Calculated properties

At the r²SCAN level, Fe2CoAlC (P4/mmm) (remark: doubtful) shows a local orbital moment on the most magnetic species of 0.036 Bohr magnetons.
According to GGA-PBEsol, Hf₂N₃Na (P3̄m1) has a cell length a of 3.232 Å, a c-axis lattice parameter of 8.301 Å, a ρ of 9.329 g/cm3 and an average nearest-neighbor distance ⟨dNN⟩ of 2.221 Å.
At the HSE level, Mo4WAl (C2/m) shows a calculated band gap of 0.0 eV.
According to RPA@r²SCAN, HgSe₂Zn (P4̄m2) (Pm ordered phase, 67% dissimilar pairs) has an energy relative to the R3m ordering of -14.51 meV per atom.